DFT results

* RhCu in Pm-3m: HSEsol density of states within about 0.2 eV of the Fermi level 0.421 states/eV per atom, spin polarisation near the Fermi level -67.35 %, largest spin moment on one atom 1.139 μB
* BaIrPtS6 in P312: optB88-vdW density of states within about 0.2 eV of the Fermi level 0.953 states/eV per atom
* tetragonal Ti₃In in I4/mmm, no. 139: LAK density of states within about 0.2 eV of the Fermi level 0.751 states/eV per atom, mean Fermi velocity 2.816 10⁵ m/s
* In3AlSn4 in Cmmm: r²SCAN (remark: doubtful: the k-mesh, or the interpolation on it, may be too coarse) density of states within about 0.2 eV of the Fermi level 0.482 states/eV per atom
* rhombohedral MgSn₂Sb₂ in R-3m, no. 166: PBEsol density of states within about 0.2 eV of the Fermi level 0.279 states/eV per atom, shear modulus (Hill average) 24.28 GPa, Young's modulus (Hill average) 62.10 GPa, elastic constant C11 86.38 GPa, elastic constant C12 30.03 GPa, elastic constant C13 33.67 GPa
* LaPdCuCd in R3m, on the lattice of LaPdCuZn: PBEsol density of states within about 0.2 eV of the Fermi level 0.566 states/eV per atom, mean Fermi velocity 5.102 10⁵ m/s
* tetragonal diplatinum silicide: rSCAN density of states within about 0.2 eV of the Fermi level 0.237 states/eV per atom, mean Fermi velocity 11.11 10⁵ m/s
* tetragonal CoCu₃In₄ in P4/mmm, no. 123: r²SCAN density of states within about 0.2 eV of the Fermi level 0.246 states/eV per atom, spin polarisation near the Fermi level -0.19 %, largest spin moment on one atom 1.150 μB
* orthorhombic Hf₂Sc₄CuAu in Pmmm, no. 47, strained +4.5% in shear between [010] and [001]: r²SCAN density of states within about 0.2 eV of the Fermi level 0.967 states/eV per atom, energy relative to the unstrained cell 6.875 meV/atom, shear stress 2.543 GPa
* orthorhombic Co₅Ge₃ in Cmmm, no. 65, biaxial ε∥ = +1.2%, (010) plane: PBEsol density of states within about 0.2 eV of the Fermi level 0.666 states/eV per atom, spin polarisation near the Fermi level -7.57 %, largest spin moment on one atom 0.515 μB, energy relative to the unstrained cell 3.493 meV/atom, mean in-plane stress, positive in tension 4.199 GPa
* monoclinic ScCr₅ in C2/m, no. 12: r²SCAN density of states within about 0.2 eV of the Fermi level 0.844 states/eV per atom, shear modulus (Hill average) 70.93 GPa, Young's modulus (Hill average) 189.6 GPa, Poisson's ratio (Hill average) 0.336, longitudinal speed of sound in a polycrystal 6.576 km/s, transverse speed of sound in a polycrystal 3.266 km/s
* tetragonal IrPtNi₃Al₅ in P4mm, no. 99: r²SCAN density of states within about 0.2 eV of the Fermi level 0.326 states/eV per atom
* rhombohedral Sc₂InN in R-3m, no. 166, under uniaxial strain of +2% in the [0001] direction: r²SCAN density of states within about 0.2 eV of the Fermi level 0.498 states/eV per atom, mean Fermi velocity 4.717 10⁵ m/s, energy relative to the unstrained cell 3.971 meV/atom, uniaxial stress, positive in tension 3.830 GPa
* Pt4PdNi5 in P4/mmm: HSEsol density of states within about 0.2 eV of the Fermi level 0.363 states/eV per atom, spin polarisation near the Fermi level -41.57 %, largest spin moment on one atom 1.229 μB
* Y2C electride in R-3m, +1.5% biaxial strain in the (10-10) plane, other dimensions held: BEEF-vdW density of states within about 0.2 eV of the Fermi level 0.907 states/eV per atom, mean Fermi velocity 2.100 10⁵ m/s, energy relative to the unstrained cell 4.525 meV/atom, mean in-plane stress, positive in tension 2.046 GPa
* Fe2CoNi in P4/mmm, -1.5% biaxial strain in the (110) plane: PBEsol density of states within about 0.2 eV of the Fermi level 1.146 states/eV per atom, mean Fermi velocity 2.426 10⁵ m/s, spin polarisation near the Fermi level -74.61 %, largest spin moment on one atom 2.634 μB, mean in-plane stress, positive in tension -6.670 GPa
* rhombohedral Mg₂CoZn₃ in R-3m, no. 166: PBEsol density of states within about 0.2 eV of the Fermi level 0.508 states/eV per atom, shear modulus (Hill average) 58.21 GPa, Young's modulus (Hill average) 145.3 GPa, elastic constant C11 167.5 GPa, elastic constant C12 62.13 GPa, elastic constant C13 51.13 GPa
* cubic Cs₂NaAgF₆ in Fm-3m, no. 225: PBEsol (remark: doubtful: the average over energy may be far from the value at the Fermi level itself, and can even change the other way) density of states within about 0.2 eV of the Fermi level 0.934 states/eV per atom
* NpBr4 in I41/amd, +0.75% biaxial strain in the (100) plane: PBEsol (remark: doubtful) density of states within about 0.2 eV of the Fermi level 1.504 states/eV per atom, spin polarisation near the Fermi level 100 %
* UAuCu4 in F-43m, +1.6% uniaxial strain along [001]: HSE06 (remark: not the ground state) density of states within about 0.2 eV of the Fermi level 0.509 states/eV per atom, spin polarisation near the Fermi level 9.37 %, largest spin moment on one atom 1.926 μB
* tetragonal PtCd₈ in I4/mmm, no. 139: HSE06 density of states within about 0.2 eV of the Fermi level 0.300 states/eV per atom
* WCu7 in Fm-3m: LDA density of states within about 0.2 eV of the Fermi level 1.040 states/eV per atom
* tetragonal Hf₅Pt₃ in P4/mmm, no. 123: r²SCAN density of states within about 0.2 eV of the Fermi level 0.571 states/eV per atom
* La3NiO in Pm-3m: MVS density of states within about 0.2 eV of the Fermi level 1.324 states/eV per atom